perovskite SrZrO3 with 1 Zr for Sr and 1 Sr vacancy in 8 formula units (lowest arrangement found, stress-free, space group Pmm2) was studied in DD-PBE0 on r2SCAN+rVV10 geometries (remark: not checked against measurements), where its calculated electronic band gap equals 5.67 eV.